Simulation summary

## Pd8SnSb2 in C2/m, (100) surface, 13.8 Å film
r²SCAN results
surface energy γ: 1.0 J m⁻²

## (100) CsNa2CuS2 surface in I4/mmm, film 4.9 angstroms in thickness
GGA-PBEsol results
surface energy γ: 0.3 J m⁻²

## (0001) D019 WIr3 surface in P6_3/mmc, film 6.6 angstroms in thickness
PET-OMAD-S (machine-learned potential) results
surface energy γ: 2.8 J m⁻²

## (101) Ta5W4Pt surface in P4/mmm, film 12.7 angstroms in thickness
HSE results
remark: doubtful: it includes the strain energy of another functional's geometry
surface energy γ: 3.4 J m⁻²